First-principles data

DFT-r2SCAN predicts that an As substitutional on S (site 2 of 3) in a sheet of Pt₂HfS₃Se₃ (sublattice concentration 1/9) has a calculated widest band gap in the vicinity of the Fermi level of 1.220 eV and a calculated energy separation between the highest filled and lowest empty states of 0.000 eV.